{"formula": "Co", "sg": "Fm-3m", "case": "free-standing [111] NW (diameter 0.56 nm), 14 atoms per period", "xc": "RPBE on rescaled PBEsol geometries", "remark": "a lower magnetic state may have been missed", "maximum atomic magnetic moment [Bohr magnetons]": 1.92, "algebraically smallest magnetic moment on any atom (largest moment defined as positive) [Bohr magnetons]": 1.70, "sum of local magnetic moments per 14-atom cell [Bohr magnetons]": 25.42}
{"formula": "amorphous HfO2 with 6.7 OH per nm²", "case": "reaction [C6H6N]* + Hf(OtBu)4 → OtBu* + [C6H6N]Hf(OtBu)3 (Hf(OtBu)4 = tetrakis(tert-butoxo)hafnium) at a full inhibitor layer of aniline (bound by aniline + OH* → C6H6N* + H2O; 4.2 per nm²), less one molecule per cell,, 1.19 nm² cell", "xc": "optB88-vdW//r2SCAN+rVV10", "remark": "not checked against measurements; an unconfirmed saddle; crowded by its periodic images; one patch of a glass that a learned potential made", "barrier height measured from the adsorbed state [eV]": 1.89}
{"formula": "Σ9 (552)/(-1-12)[1-10] asymmetric tilt grain boundary in bcc Nb", "xc": "DFT-r2SCAN", "remark": "not checked against measurements", "W_sep (to plain, relaxed crystal faces) [J/m²]": 3.74, "perfect-crystal cleavage energy for the planes of the boundary [J/m²]": 4.97}
{"formula": "gas-phase reaction MgCp(SiH3) → MgCp + SiH3", "xc": "r2SCAN-D4//PBE0-D3(BJ)", "remark": "not checked against measurements", "ΔH_diss(298 K) of the bond [kJ mol⁻¹]": 237.8}
{"formula": "gas-phase dissociative ionization e⁻ + Hf(OEt)4 → Hf(OEt)3⁺ + OEt + 2 e⁻", "xc": "ωB97M-V//ωB97X-D3(BJ)", "remark": "not checked against measurements; a structure keeps a stray imaginary mode", "thermodynamic threshold energy at 0 K [eV]": 10.87}
{"formula": "an isolated pair of neutral Ar and Ru atoms", "case": "lowest electronic state found, head-on collision, by centre-of-mass energy", "xc": "scalar-relativistic LDA", "remark": "not checked against measurements", "closest-approach distance at 1000 eV [angstrom]": 0.562, "closest-approach distance at 3000 eV [angstrom]": 0.3847}
{"formula": "adsorbed aluminum cluster of 4 atoms on single-layer MoS2", "case": "unreacted with the surface", "xc": "DFT-PBEsol", "remark": "the same calculation in r2SCAN+rVV10 missed its lab check", "energy of the heaped or upright form less the flat-lying form [eV]": 0.54}
{"formula": "α-quartz SiO2", "sg": "P3221", "case": "Al on Si's site next to C on O's site, charge +1, C1 symmetry", "xc": "RPBE at r2SCAN's lattice", "length of the defect's C-O bond [angstrom]": 1.296}
{"formula": "Si(100)-(2×1) with two H per dimer, one on each dimer atom", "case": "reaction H2 → H* + H* (opening one of the surface's Si-Si bonds), 1.18 nm² supercell", "xc": "r2SCAN+rVV10", "remark": "this method missed its lab check on barriers", "barrier height measured from the adsorbed state [eV]": 2.54, "ETS relative to the separated reactants [eV]": 2.50}
{"formula": "monoclinic P21/c Hf0.5Zr0.5O2", "case": "epitaxial constraint: polar phase (011), biaxial strain +3%, orientation of lowest energy for this phase, 1 SQS, Hf16Zr16O64", "xc": "HSE06 on r2SCAN+rVV10 geometries", "remark": "not checked against measurements", "computed E_gap [eV]": 5.55}
{"formula": "gaseous ClO", "case": "name: chlorine monoxide", "xc": "ωB97M-V//ωB97X-D3(BJ)", "energy of the optimised cation relative to the vertically ionised molecule [eV]": -0.19, "energy of the optimised anion relative to the vertically formed anion [eV]": -0.15}
{"formula": "β-Ga2O3", "case": "substitutional W on the Ga site, charge +2, spin 1/2, on the Ga site with 6 O at a mean 2.00 Å, about Cs symmetry, nucleus: O with 3 Ga at 1.91 to 2.12 Å and 1 W at 2.07 Å, 2.07 Å from the atom with the most spin, mean of 2 alike", "xc": "r2SCAN on HSE06 geometries", "remark": "in a test radical the isotropic part was over 25% off the all-electron value", "¹⁷O isotropic hyperfine coupling constant [MHz]": -5.55, "¹⁷O axial hyperfine parameter b with A∥ = a + 2b [MHz]": -3.64}
{"formula": "HCl adsorbed on AlN(10-10), with one OH on each top Al and one H on each top N", "case": "coverage 1.08 per nm², reacted: split into Cl (unbound) and H (on O), 1 Cl-H bond opened", "xc": "r2SCAN+rVV10", "remark": "the surface is metastable, as it has a lower form", "closest bonding distance of adsorbate H to surface O [angstrom]": 1.05, "minimum H-bond length, surface O-H···Cl (H···acceptor distance) [angstrom]": 1.79}
{"formula": "GaAs (F-43m) with Mg on 3.12% of the Ga sites (6.9×10²⁰ cm⁻³)", "case": "periodic array of neutral dopants, at the undoped r2SCAN lattice, no spin-orbit coupling", "xc": "TASK on r2SCAN geometries", "remark": "not checked against measurements", "valence-band shift ΔEv relative to the undoped crystal, aligned at the host cores [eV]": 0.056, "unfolded spectral weight of the valence band maximum [%]": 98, "fraction of the valence band edge state on magnesium [%]": 0.4, "change in CBM energy due to doping, with the host atom cores as reference [eV]": 0.065, "unfolded spectral weight of the conduction band minimum [%]": 91, "CBM weight on Mg [%]": 0.0}
{"formula": "Si0.75Ge0.25(001)/SiO2 heterostructure with the Si0.75Ge0.25 epitaxially strained to Si", "case": "O atom (bonded to 2 Si at 1.65 Å with an angle of 147°; 4.2 Å from the defect's centre; 0.2 Å into the Si0.75Ge0.25 from the interface) at interstitial H (charge -1; 0.2 Å into the amorphous SiO2 from the interface) in a stack", "xc": "HSE06 ΔSCF", "remark": "atoms' shifts narrowly missed their lab check; one small model of the interface; the alloy is an ordered stand-in", "EB(O 1s, with defect) − EB(O 1s, same atom without defect) [eV]": -0.39}
{"formula": "amorphous InGaZnO4", "case": "Ga atom (bonded to 5 O at 1.91 to 2.01 Å), defect-free, melt-quenched sample 6", "xc": "r2SCAN with semicore states", "remark": "such values missed their lab check; a learned potential made the glass", "⁷¹Ga quadrupole coupling C_Q (eQV_zz/h) [MHz]": 24.4}